* water interstitial (H2O or 2 OH) in a-InGaZnO4 (low density, 5.24 g cm⁻³), at a site beside a void where it rests at charge 0 as two hydroxyls, with O bonded to Zn at 2.04 Å, In at 2.21 Å, Zn at 2.27 Å, and O bonded to Zn at 1.98 Å, In at 2.15 Å, Fermi level at the conduction band minimum, against water vapour: DFT-HSE06 (remark: a learned potential made the glass; not checked against measurements, and a related check on crystals missed; without dispersion; one site in one model) formation energy (charge 0) -1.23 eV